Calculations on the (010) surface plane of Zn4Pd5Sr2 (#69) with DFT (r2SCAN) (remark: on (010), with the saddle 0.73 eV below the gas) yield a ΔE‡_diss from H2S(g) (r²SCAN) of 0.00 eV. With DFT (r2SCAN), we obtain for the (001) surface plane of BiPd2Tb5 (#140) (remark: on the Bi side of (001), with the saddle 0.71 eV below the gas) a ΔE‡_diss from H2S(g) (r²SCAN) of 0.00 eV.